Computed values

We ran harmonic transition-state theory on r2SCAN+rVV10//rev-vdW-DF2 on Al(N(CH₃)₂)2* + CuI* → Al(N(CH₃)₂)2I* + Cu* on the Al/Cu-terminated (101) surface of θ-CuAl₂ (remark: the same calculation in rev-vdW-DF2 missed its lab check on barriers; the surface itself rearranges) and found that its log10(kf/s⁻¹) at 200 °C, per site at unit coverages is 8.4, its log10(kf/s⁻¹) at 300 °C, per site at unit coverages is 9.1, its log10(kf/s⁻¹) at 400 °C, per site at unit coverages is 9.5 and its log10 kb (s⁻¹ per site, unit coverages) at 300 °C is 7.7.
When the reaction AlH3(N(CH3)3)* → AlH2(N(CH3)3)* + H* on Al-terminated Al3Ti(110) precovered with 17.1 Al per nm² (1.4 nm² cell) is calculated with harmonic transition-state theory on rev-vdW-DF2 (remark: this method missed its lab check on clean surfaces' barriers; the saddle has no imaginary mode on a rigid slab; may be too fast, as any rise to the separated fragments isn't counted), the log10 of the forward rate coefficient in s⁻¹ at 200 °C is 10.8, the log10 of the forward rate coefficient in s⁻¹ at 300 °C is 11.3, the log10 of the forward rate coefficient in s⁻¹ at 400 °C is 11.6 and the log10 of the reactive sticking probability at 300 °C is 0.0.
We ran harmonic transition-state theory on RPBE//rev-vdW-DF2 on the elementary step MoO₂Cl₂* → MoOCl₂* + O* on the Si-terminated (110) surface of Mo₃Si at a preadsorbed Si coverage of 8.9 nm⁻² (1.35 nm² cell) (remark: an adsorbed state may be short-lived; may be too fast, as any rise to the separated fragments isn't counted) and found that its log10 of the forward rate coefficient in s⁻¹ at 200 °C is 7.8, its log10 of the forward rate coefficient in s⁻¹ at 300 °C is 8.6 and its log10 of the forward rate coefficient in s⁻¹ at 400 °C is 9.2.
When the reaction SiBrI3* → SiBrI2* + I* on Si-terminated Mo5Si3(110) is calculated with harmonic transition-state theory on optB88-vdW//rev-vdW-DF2 (remark: the same calculation in rev-vdW-DF2 missed its lab check on barriers; the barrier may be too low, as DFT didn't follow the whole path), the log10 of the forward rate coefficient in s⁻¹ at 200 °C is 9.7, the log10 of the forward rate coefficient in s⁻¹ at 300 °C is 10.3, the log10 of the forward rate coefficient in s⁻¹ at 400 °C is 10.6, the log10 kb (s⁻¹ per site, unit coverages) at 300 °C is 5.3 and the log10 of the reactive sticking probability at 300 °C is 0.0.
We ran harmonic transition-state theory on RPBE//rev-vdW-DF2 on the reaction Ir(CH2CHCHCH2)(Cp)* → Ir(CH2CHCCH2)(Cp)* + H* on Ir(211) precovered with 5.5 H per nm² (1.82 nm² cell) (remark: may be too fast, as any rise to the separated fragments isn't counted) and found that its log10 of the forward rate coefficient in s⁻¹ at 200 °C is 6.2, its log10 of the forward rate coefficient in s⁻¹ at 300 °C is 7.4, its log10 of the forward rate coefficient in s⁻¹ at 400 °C is 8.3 and its log10 of the reactive sticking coefficient at 300 °C, neglecting site blocking by the layer is -1.0.
When the surface reaction Si₃H₈(ads) → SiH₃SiHSiH₃(ads) + H(ads) on Ni/Si-terminated NiSi(111) initially covered with CH₂CHCH₂ at 1.7 per nm² (1.16 nm² cell) is calculated with harmonic transition-state theory on r2SCAN+rVV10//rev-vdW-DF2 (remark: the same calculation in rev-vdW-DF2 missed its lab check on clean surfaces' barriers; getting through the layer probably has a higher barrier), the log10 of the forward rate coefficient in s⁻¹ at 200 °C is 12.9, the log10 of the forward rate coefficient in s⁻¹ at 300 °C is 12.7, the log10 of the forward rate coefficient in s⁻¹ at 400 °C is 12.5, the log10 kb (s⁻¹ per site, unit coverages) at 300 °C is 0.4 and the log10 of the reactive sticking coefficient at 300 °C, neglecting site blocking by the layer is 0.0.
When the bond-breaking step SiBr₂N(CH₃)₂* → N(CH₃)₂* + SiBr₂* on the Mo/Si-terminated (110) slab of tetragonal MoSi₂ is calculated with harmonic transition-state theory on r2SCAN+rVV10//rev-vdW-DF2 (remark: the same calculation in rev-vdW-DF2 missed its lab check on barriers), the log10 of the forward rate coefficient in s⁻¹ at 200 °C is -1.4, the log10 of the forward rate coefficient in s⁻¹ at 300 °C is 1.1, the log10 of the forward rate coefficient in s⁻¹ at 400 °C is 2.9 and the log10 kb (s⁻¹ per site, unit coverages) at 300 °C is 0.6.
When MoF₅(ads) → MoF₄(ads) + F(ads) on Mo(110) at a C₂H₅ precoverage of 3.6 nm⁻² (1.12 nm² cell) is calculated with harmonic transition-state theory on optB88-vdW//rev-vdW-DF2 (remark: the same calculation in rev-vdW-DF2 missed its lab check on clean surfaces' barriers; it may split as it lands; may be too fast, as any rise to the separated fragments isn't counted), the log10 of the forward rate coefficient in s⁻¹ at 200 °C is 9.2, the log10 of the forward rate coefficient in s⁻¹ at 300 °C is 9.8 and the log10 of the forward rate coefficient in s⁻¹ at 400 °C is 10.3.
When CH₃CH₂OH(ads) → CH₂CH₂OH(ads) + H(ads) on Ru(0001) at a CO precoverage of 9.8 nm⁻² (1.02 nm² cell) is calculated with harmonic transition-state theory on RPBE//rev-vdW-DF2 (remark: the reactant is unbound in this method, so this means little), the log10 of the forward rate coefficient in s⁻¹ at 200 °C is -4.0, the log10 of the forward rate coefficient in s⁻¹ at 300 °C is -1.2 and the log10 of the forward rate coefficient in s⁻¹ at 400 °C is 0.8.
We ran harmonic transition-state theory on r2SCAN+rVV10//rev-vdW-DF2 on the reaction Al(dmap)I* → AlI* + dmap* on Al/Cu-terminated η2-CuAl(001) (axes b < c < a) (dmap: 1-dimethylamino-2-propoxide) (remark: the same calculation in rev-vdW-DF2 missed its lab check on barriers; DFT didn't follow the whole path) and found that its log10 of the forward rate coefficient in s⁻¹ at 200 °C is -1.3, its log10 of the forward rate coefficient in s⁻¹ at 300 °C is 1.1, its log10 of the forward rate coefficient in s⁻¹ at 400 °C is 2.9 and its log10 kb (s⁻¹ per site, unit coverages) at 300 °C is 6.7.
When cyclo[CCH₂CHCHCCH₂CHCH](ads) + O(ads) → cyclo[CCH₂CHCHCCHCHCH](ads) + OH(ads) on Rh(100) is calculated with harmonic transition-state theory on optB88-vdW//rev-vdW-DF2 (remark: the same calculation in rev-vdW-DF2 missed its lab check on barriers; a lower path, on which other bonds change too, may exist), the log10(kf/s⁻¹) at 200 °C, per site at unit coverages is 2.7, the log10(kf/s⁻¹) at 300 °C, per site at unit coverages is 4.4, the log10(kf/s⁻¹) at 400 °C, per site at unit coverages is 5.7 and the log10 kb (s⁻¹ per site, unit coverages) at 300 °C is 3.5.
When Ta(CH₃)₂(NH)Cl₂* decomposition to Ta(CH₃)₂Cl₂* and NH* over the N-terminated (101̄1) facet of epsilon-TaN is calculated with harmonic transition-state theory on optB88-vdW//rev-vdW-DF2 (remark: the same calculation in rev-vdW-DF2 missed its lab check on barriers; the barrier may be far too high, as the path may not begin at the reactant's lowest pose; only an estimate, as no saddle converged), the log10 of the forward rate coefficient in s⁻¹ at 200 °C is 7.8, the log10 of the forward rate coefficient in s⁻¹ at 300 °C is 8.9, the log10 of the forward rate coefficient in s⁻¹ at 400 °C is 9.7 and the log10 kb (s⁻¹ per site, unit coverages) at 300 °C is 4.7.
When CoF* -> Co* + F* on Co/Si-terminated CoSi₂ (110) is calculated with harmonic transition-state theory on r2SCAN+rVV10//rev-vdW-DF2 (remark: the same calculation in rev-vdW-DF2 missed its lab check on barriers), the log10 of the forward rate coefficient in s⁻¹ at 200 °C is 3.3, the log10 of the forward rate coefficient in s⁻¹ at 300 °C is 4.8, the log10 of the forward rate coefficient in s⁻¹ at 400 °C is 5.9 and the log10 kb (s⁻¹ per site, unit coverages) at 300 °C is -12.4.
We ran harmonic transition-state theory on RPBE//rev-vdW-DF2 on the reaction Si3H8* → SiH3SiHSiH3* + H* on Si-terminated tetragonal WSi2(112) precovered with 4.0 N(CH3)2 per nm² (1.24 nm² cell) (remark: the reactant is unbound in this method, so this means little) and found that its log10 of the forward rate coefficient in s⁻¹ at 200 °C is -13.3, its log10 of the forward rate coefficient in s⁻¹ at 300 °C is -9.2 and its log10 of the forward rate coefficient in s⁻¹ at 400 °C is -6.2.
When the reaction SiH3CH3* → SiH2CH3* + H* on Si-terminated MnP-type RhSi(011) (axes b < a < c) precovered with 4.4 CH2CHCH2 per nm² (1.58 nm² cell) is calculated with harmonic transition-state theory on RPBE//rev-vdW-DF2 (remark: the barrier may be too high, as the path starts above the reactants' lowest state; the saddle is mainly another motion than the bond's breaking; the reactant is unbound in this method, so this means little), the log10 of the forward rate coefficient in s⁻¹ at 200 °C is -10.4, the log10 of the forward rate coefficient in s⁻¹ at 300 °C is -6.7 and the log10 of the forward rate coefficient in s⁻¹ at 400 °C is -4.2.
When the reaction tmm* → CH2C(CH)CH2* + H* on Al-terminated NiAl(100) (tmm: trimethylenemethane) is calculated with harmonic transition-state theory on r2SCAN+rVV10//rev-vdW-DF2 (remark: the same calculation in rev-vdW-DF2 missed its lab check on barriers), the log10 of the forward rate coefficient in s⁻¹ at 200 °C is -2.2, the log10 of the forward rate coefficient in s⁻¹ at 300 °C is 0.5, the log10 of the forward rate coefficient in s⁻¹ at 400 °C is 2.4 and the log10 kb (s⁻¹ per site, unit coverages) at 300 °C is -2.1.
When the reaction Hf(N(CH3)2)3(NH)* → Hf(HN(CH3)2)(N(CH3)2)2N* on Hf/N-terminated HfN(100) is calculated with harmonic transition-state theory on rev-vdW-DF2 (remark: this method missed its lab check on barriers), the log10 of the forward rate coefficient in s⁻¹ at 200 °C is -5.7, the log10 of the forward rate coefficient in s⁻¹ at 300 °C is -2.7, the log10 of the forward rate coefficient in s⁻¹ at 400 °C is -0.6 and the lg(k_rev/s⁻¹) at 300 °C is 5.6.
We ran harmonic transition-state theory on r2SCAN+rVV10//rev-vdW-DF2 on the reaction RuF5* + H* → RuF4* + HF* on Al-terminated RuAl(100) precovered with 14.9 H per nm² (1.07 nm² cell) (remark: the same calculation in rev-vdW-DF2 missed its lab check on clean surfaces' barriers; the layer rearranges into a higher form than its reference, and a lower one may exist; only an estimate, as no saddle converged; may be too fast, as any rise to the separated fragments isn't counted) and found that its log10(kf/s⁻¹) at 200 °C, per site at unit coverages is -21.0, its log10(kf/s⁻¹) at 300 °C, per site at unit coverages is -14.9 and its log10(kf/s⁻¹) at 400 °C, per site at unit coverages is -10.7.
When the reaction NH3* + I* → NH2* + HI* on W(110) is calculated with harmonic transition-state theory on RPBE//rev-vdW-DF2 (remark: a lower path, on which other bonds change too, may exist), the log10(kf/s⁻¹) at 200 °C, per site at unit coverages is -8.6, the log10(kf/s⁻¹) at 300 °C, per site at unit coverages is -4.9, the log10(kf/s⁻¹) at 400 °C, per site at unit coverages is -2.3 and the log10 kb (s⁻¹ per site, unit coverages) at 300 °C is 8.6.
When CH₃CHC* dissociation to CH₂CHC* and H* on C54-phase TiSi₂(131) with mixed Si/Ti termination (indexed with a < b < c) is calculated with harmonic transition-state theory on optB88-vdW//rev-vdW-DF2 (remark: the same calculation in rev-vdW-DF2 missed its lab check on barriers), the log10 of the forward rate coefficient in s⁻¹ at 200 °C is 9.8, the log10 of the forward rate coefficient in s⁻¹ at 300 °C is 10.3, the log10 of the forward rate coefficient in s⁻¹ at 400 °C is 10.7 and the log10 kb (s⁻¹ per site, unit coverages) at 300 °C is 10.3.
When the reaction AlH3(N(CH3)3)* → AlH3* + N(CH3)3* on Al/Sc-terminated Al3Sc(111) precovered with 3.0 (Cp) per nm² (2.03 nm² cell) is calculated with harmonic transition-state theory on r2SCAN+rVV10//rev-vdW-DF2 (remark: the same calculation in rev-vdW-DF2 missed its lab check on clean surfaces' barriers; the surface itself rearranges; may include a further rebuilding of the surface; no saddle was found on the path; may be too fast, as any rise to the separated fragments isn't counted), the log10 of the forward rate coefficient in s⁻¹ at 200 °C is 7.1, the log10 of the forward rate coefficient in s⁻¹ at 300 °C is 8.3 and the log10 of the forward rate coefficient in s⁻¹ at 400 °C is 9.2.
When the reaction CH3CH2CH2* → CH3CHCH2* + H* on Al-terminated D023-ZrAl3(110) is calculated with harmonic transition-state theory on optB88-vdW//rev-vdW-DF2 (remark: the same calculation in rev-vdW-DF2 missed its lab check on barriers), the log10 of the forward rate coefficient in s⁻¹ at 200 °C is 2.7, the log10 of the forward rate coefficient in s⁻¹ at 300 °C is 4.4, the log10 of the forward rate coefficient in s⁻¹ at 400 °C is 5.7 and the log10 kb (s⁻¹ per site, unit coverages) at 300 °C is 4.7.
We ran harmonic transition-state theory on r2SCAN+rVV10//rev-vdW-DF2 on the reaction AlH(CH3)2Cl* → AlH(CH3)Cl* + CH3* on Al-terminated Ni2Al3(10-11) (remark: the same calculation in rev-vdW-DF2 missed its lab check on barriers) and found that its log10 of the forward rate coefficient in s⁻¹ at 200 °C is 9.0, its log10 of the forward rate coefficient in s⁻¹ at 300 °C is 9.4, its log10 of the forward rate coefficient in s⁻¹ at 400 °C is 9.8 and its log10 kb (s⁻¹ per site, unit coverages) at 300 °C is 5.0.
We ran harmonic transition-state theory on optB88-vdW//rev-vdW-DF2 on the reaction Hf(CH3)Cp2* → HfCp2* + CH3* on Si-terminated HfSi(210) (axes b < c < a) (remark: the same calculation in rev-vdW-DF2 missed its lab check on barriers) and found that its log10 of the forward rate coefficient in s⁻¹ at 200 °C is 3.6, its log10 of the forward rate coefficient in s⁻¹ at 300 °C is 5.3, its log10 of the forward rate coefficient in s⁻¹ at 400 °C is 6.5 and its log10 kb (s⁻¹ per site, unit coverages) at 300 °C is 13.0.